First-principles data

We ran r2SCAN+rVV10 on C15H14N4O4 [P-1] and found that its avg. Bader vol. (C) is 10.0 Å3, its avg. Bader vol. (H) is 5.9 Å3, its avg. Bader vol. (O) is 16.5 Å3 and its avg. Bader vol. (N) is 10.0 Å3.